α-zirconium phosphate (Zr(HPO4)2·H2O)
functional: r2SCAN+rVV10
b-axis hole effective mass: 2.9 mₑ
hole effective mass at 10° from the a axis: 45 mₑ

triclinic KHg2FeCl8 in P-1
functional: r2SCAN+U+rVV10
hole effective mass at 18° from [111]: 1.7 mₑ
hole effective mass at 12° from [1−11]: 3.6 mₑ
hole effective mass at 21° from [10−1]: 38 mₑ

monoclinic Li2FeSnO4 in C2/c
functional: r2SCAN+U
b-axis hole effective mass: 27 mₑ

rhombohedral Y2CBr2 in R-3m
functional: r2SCAN+rVV10
in-plane (ab) hole effective mass: 1.4 mₑ
hole eff. mass (c direction): 26 mₑ

tetragonal LaScO2S in P4mm
functional: DFT-r2SCAN
in-plane (ab) hole effective mass: 0.93 mₑ
hole eff. mass (c direction): 3.3 mₑ

monoclinic Na3SmSc2Te6 in C2/m
functional: r2SCAN+rVV10
hole effective mass along the a axis: 0.32 mₑ
b-axis hole effective mass: 0.34 mₑ
out-of-plane hole effective mass (⊥ ab): 2.8 mₑ

monoclinic SnPO4 in C2/m
functional: DFT-r2SCAN
hole effective mass at 17° from the c axis: 1.4 mₑ
b-axis hole effective mass: 2.6 mₑ
m_h* (17° from a*): 9.3 mₑ

monoclinic CdAtBr in P2_1/m
functional: r2SCAN+rVV10
b-axis hole effective mass: 0.24 mₑ
hole effective mass at 10° from the c axis: 1.5 mₑ
m_h* (10° from a*): 8.9 mₑ

β-Cd3TeO6
functional: DFT-r2SCAN
in-plane (ab) hole effective mass: 3.0 mₑ
hole eff. mass (c direction): 3.5 mₑ

monoclinic BaZnMn2F8 in P2/m
functional: r2SCAN+U
hole effective mass at 5° from [101]: 1.6 mₑ
hole effective mass at 2° from [10−1]: 39 mₑ

monoclinic NaMg2MnBr8 in P2/m
functional: r2SCAN+U+rVV10
hole effective mass at 17° from [101]: 0.89 mₑ
hole effective mass at 12° from [10−1]: 4.2 mₑ
b-axis hole effective mass: 7.6 mₑ

trigonal Cs3Tl2NpCl9 in P-3m1
functional: r2SCAN+rVV10
in-plane (ab) hole effective mass: 0.77 mₑ
hole eff. mass (c direction): 1.6 mₑ

rhombohedral MgAl2O4 in R3m
functional: DFT-r2SCAN
in-plane (ab) hole effective mass: 4.7 mₑ

β-As2Te3
functional: r2SCAN+rVV10
in-plane (ab) hole effective mass: 0.27 mₑ
hole eff. mass (c direction): 0.21 mₑ
observed: As2Te3 (monoclinic, P21/c): hole mass = 0.5 m_e (density-of-states)

orthorhombic AgSbS2 in Fdd2
functional: DFT-r2SCAN
b-axis hole effective mass: 0.18 mₑ
hole effective mass along the a axis: 0.29 mₑ
hole eff. mass (c direction): 0.31 mₑ

trigonal Rb2CuVCl6 in P-3m1
functional: r2SCAN+U+rVV10
in-plane (ab) hole effective mass: 11 mₑ
hole eff. mass (c direction): 23 mₑ